We ran LDA on the A15 IrMo<sub>3</sub>(211) surface and found that its WF is 4.8 eV. When the GaCu<sub>2</sub>Y<sub>3</sub>(11-20) surface [P-3m1, #164] is calculated with r²SCAN, the WF is 3.5 eV. We ran r²SCAN on the Ru<sub>2</sub>TaTi(211) surface [Fm-3m, #225] and found that its WF is 4.0 eV. Experimentally, Fe2B (I4/mcm) has a work function of 3.3 eV. We ran r²SCAN on the (312) surface of tetragonal Fe2B [I4/mcm] and found that its WF is 4.4 eV. When the InPd<sub>4</sub>Si(100) surface [Pnma, #62] is calculated with r²SCAN, the WF is 4.5 eV. We ran r²SCAN on the Ti<sub>2</sub>ScN<sub>3</sub>(103) surface [Immm, #71] and found that its WF is 2.5 eV. When the BeHf<sub>2</sub>Si(012) surface [P2<sub>1</sub>/m, #11] is calculated with r²SCAN, the WF is 4.3 eV. When the Sn<sub>7</sub>Fe<sub>5</sub>(110) surface [I4mm, #107] is calculated with r²SCAN, the WF is 4.3 eV. We ran r²SCAN on the AgAsSe(010) surface [Pnma, #62] and found that its WF is 5.2 eV. When the CaCu5-type Ni<sub>5</sub>Th(11-22) surface is calculated with r²SCAN, the WF is 3.9 eV. When the Ga<sub>6</sub>Cr<sub>2</sub>Zr<sub>3</sub>(001) surface [Pmmn, #59] is calculated with r²SCAN, the WF is 3.9 eV. When the Ti<sub>2</sub>CaN<sub>3</sub>(101) surface [Immm, #71] is calculated with r²SCAN, the WF is 2.6 eV. We ran r²SCAN on the Fe<sub>13</sub>Ge<sub>2</sub>(110) surface [P-1, #2] and found that its WF is 4.1 eV. We ran PBEsol on the NbTi<sub>2</sub>Si(111) surface [P4<sub>2</sub>/n, #86] and found that its WF is 3.9 eV. We ran r²SCAN on the (211) surface of Ta4NiGa [P4/nbm] (no spin) and found that its WF is 4.4 eV. When the (110) surface of CuZnTe2 [I-42d] is calculated with r²SCAN+rVV10, the WF is 5.5 eV. We ran r²SCAN on the RuThSi<sub>3</sub>(110) surface [I4mm, #107] and found that its WF is 4.1 eV. We ran r²SCAN on the C14 Mn<sub>2</sub>Nb(10-10) surface and found that its WF is 4.0 eV. We ran r²SCAN on the MoW<sub>7</sub>(0001) surface [R-3m, #166] and found that its WF is 4.1 eV. We ran r²SCAN on the PdNi(02-21) surface [R-3m, #166] and found that its WF is 4.7 eV. We ran r²SCAN on the Pt<sub>2</sub>FeTi(111) surface [I4/mmm, #139] and found that its WF is 4.5 eV. We ran r²SCAN on the (111) surface of TaFeAs [Pnma] and found that its WF is 4.3 eV. When the VTiP(001) surface [Pnma, #62] is calculated with r²SCAN+rVV10, the WF is 4.2 eV. We ran r²SCAN on the Co<sub>5</sub>CaP<sub>3</sub>(010) surface [Cmcm, #63] and found that its WF is 4.0 eV. When the HgTi(101) surface [P4/mmm, #123] is calculated with r²SCAN, the WF is 4.4 eV. When the CoHf<sub>5</sub>(113) surface [Cmcm, #63] (non-spin-polarized) is calculated with r²SCAN, the WF is 3.6 eV. When the MnCoN<sub>2</sub>(11-26) surface [R-3m, #166] is calculated with r²SCAN, the WF is 5.5 eV. When the Pt<sub>6</sub>NiFe(111) surface [P4/mmm, #123] is calculated with r²SCAN, the WF is 5.0 eV. When the Ga<sub>4</sub>Ir<sub>2</sub>Mn(01-15) surface [R-3m, #166] is calculated with r²SCAN, the WF is 4.7 eV. When the PdNbTi<sub>2</sub>(111) surface [Fm-3m, #225] is calculated with r²SCAN, the WF is 4.2 eV. When the Co<sub>6</sub>ZrGe<sub>6</sub>(11-22) surface [P6/mmm, #191] (non-spin-polarized) is calculated with r²SCAN, the WF is 4.6 eV. We ran r²SCAN on the Ti<sub>3</sub>C(010) surface [Immm, #71] and found that its WF is 3.6 eV.